binary-encounter-Bethe (BEB) theory on G0W0 levels//ωB97X-D3(BJ) gives gaseous MnH2 (name: manganese dihydride) (remark: not checked against measurements) a total ionisation cross section σ_ion for 70 eV electrons of 4.93 Å², a total ionisation cross section σ_ion for 100 eV electrons of 4.77 Å², a total ionisation cross section σ_ion for 200 eV electrons of 3.90 Å², a total ionisation cross section σ_ion for 500 eV electrons of 2.44 Å² and a total ionisation cross section σ_ion for 1000 eV electrons of 1.53 Å².
rev-vdW-DF2 predicts that the reaction CHCHCCHCHCHO* → CHCHCCHCHCO* + H* on Rh(100) has a C-H bond length in the transition state (breaking bond) of 1.49 Å, a magnitude of the imaginary frequency at the transition state in the rigid-slab approximation of 679 cm^-1, a q_Bader(ads) at the TS of -0.88 e and a zero-point energy correction to the forward activation energy of -0.11 eV.
LAK on r²SCAN geometries predicts that a Zn atom (bonded to 4 O; 3.42 Å from the defect) at interstitial H (charge -1; as H on metal; nearest metals Zn at 1.6 Å, Zn at 1.8 Å, Ga at 2.9 Å, Zn at 3.2 Å and Zn at 3.3 Å) in amorphous gallium zinc oxide with an atomic Ga:Zn ratio of 1:1 (remark: such values missed their lab check; a learned potential made the glass; usually not the lowest form at this charge; the sign means little, as η is near 1) has a zinc-67 quadrupolar coupling C_Q of 32.6 MHz.
r²SCAN+rVV10 predicts that an m-HfO2 (110) slab in vacuum (P21/c, 8 cation layers) (substitutional NH on O sites, 3 per side per 38 Å² cell) (remark: not checked against measurements) has a surface stress along the 5.25 Å cell edge (tensile positive) of -2.25 N/m, a surface stress component perpendicular to the 5.25 Å axis (positive in tension) of 1.19 N/m and an absolute off-diagonal component of the surface stress tensor, with one axis along the 5.25 Å cell edge of 0.14 N/m.
r²SCAN+rVV10 predicts that aluminum and tantalum co-doped ZrO2, antipolar orthorhombic phase (Pbca), at 6.25% and 6.25% of cation sites, respectively (lattice-matched to the polar phase's (001) plane under 0% biaxial strain, own minimum-energy orientation, cation disorder from a single Zr28Al2Ta2O64 SQS) (remark: not checked against measurements) has an energy difference from the polar Pca2_1 film, E − E_film(Pca2_1) of 14.8 meV per formula unit.
r²SCAN on r²SCAN+rVV10 geometries predicts that a freestanding (001)-oriented Hf0.5Zr0.5O2 thin film 6 cation layers thick, cut from the ferroelectric orthorhombic Pca2_1 phase (polar axis c, Hf and Zr in alternate planes, 1×2 cell, with 2 × (OH⁻ added on the positive face and H⁺ added on the negative face), doped with 1 La for Hf and 1 F for O per 53 Å² cell, dopants in the outermost cation layer at the polarization's positive face) (remark: not checked against measurements; sensitive to the arrangement of H) has a vacuum-level step change ΔΔE_vac (doped minus undoped, positive minus negative side of the polarisation) of 0.12 eV.
PBEsol on rescaled r²SCAN geometries predicts that an added bromine atom in amorphous Ru50Ta50 (in one cell, at the highest saddle of the easiest endless path, with nearby atoms Ru 2.36, Ru 2.42, Ta 2.54, Ta 2.54, Ta 2.61, Ta 2.64 Å away, without zero-point energy) (remark: not checked against measurements; a site's energy may be too low, if the glass itself settled; for H in metallic glasses such barriers are mostly above the measured ones; a learned potential made the glass) has an activation energy for diffusion Qd of 2.88 eV.
RPBE//r²SCAN+rVV10 predicts that the reaction SiH2Cl2(g) → SiHCl2* + H* (dissociative adsorption; SiHCl2 goes to the Sb atom and H to the Si atom) at the two atoms of one dimer (bare Si and bare Sb) on unpassivated, adsorbate-free Si(001) surface, 2×1 (2.36 nm² surface cell) (remark: not checked against measurements; a bare dimer is flat rather than buckled in some state) has an adsorption energy prior to reaction, negative for binding of 0.17 eV and a reaction energy at the most stable site found, from separated reactants to product of -0.06 eV.
r²SCAN gives Ga on Al's site near the interface of amorphous Al2O3 on amorphous In3GaZn2O8 (2.3 Å into the amorphous Al2O3 from interface 2, at a site bonded to 4 O) (remark: one site in one model; shallow levels aren't counted) a stable charge state q for any EF in the a-In3GaZn2O8 gap of 0.00 e.
r²SCAN on HSE06 geometries gives S on N's site next to a vacancy of N in BN in F-43m (charge +1, spin 1/2, about Cs symmetry, nucleus: B with 2 N at 1.55 Å, 1 S at 1.87 Å and 1 B at 2.00 Å, 2.66 Å from the atom with the most spin) (remark: a lower, rearranged state exists; in a test radical the isotropic part was over 25% off the all-electron value) a ¹¹B isotropic HFCC of 139 MHz and a dipolar hyperfine coupling T of ¹¹B (A∥ = a_iso + 2T) of 12.1 MHz.
HSE06-D3(BJ)//r²SCAN+rVV10 with a ωB97M-V cluster correction gives the reaction P(SiH3)3(g) → P(SiH3)2* + SiH3* (dissociative adsorption) at the two atoms of one dimer (bare Si and bare Si) on Si(001) 2x1 (rest of the surface covered with Cl) (2.36 nm² supercell) (remark: not checked against measurements) an adsorption energy prior to reaction (negative values indicate binding) of -1.51 eV and an E_rxn of the product vs. separated reactants of -2.37 eV.
LAK on r²SCAN geometries predicts that a Ga atom (bonded to 4 O; 3.69 Å from the defect) at an O vacancy (charge 0; the missing O was bonded to 1 In and 2 Zn; nearest metals Zn at 1.6 Å, Zn at 1.7 Å, In at 1.8 Å, Zn at 2.8 Å and In at 3.0 Å) in amorphous In-Ga-Zn oxide (In:Ga:Zn = 1:1:4) (remark: such values missed their lab check; a learned potential made the glass) has a gallium-71 quadrupolar coupling C_Q of 11.9 MHz.